Simulation summary

2H-NbS2 (space group P63/mmc) / r²SCAN+rVV10 / formation enthalpy -1.2 eV atom⁻¹; vs experiment: NbS2 (phase not stated): formation enthalpy -356 kJ/mol, or -1.23 eV/atom (298.15 K)
Y3IrTe2 (space group P-3m1, trigonal) / r2SCAN / atomic volume 28 Å^3/atom
CaIrIn4(001) (space group Pmma, orthorhombic) / r2SCAN / specific surface energy 0.9 J m⁻²
LiMnPtSn (space group F-43m, cubic) / r2SCAN / atomic volume 16 Å^3/atom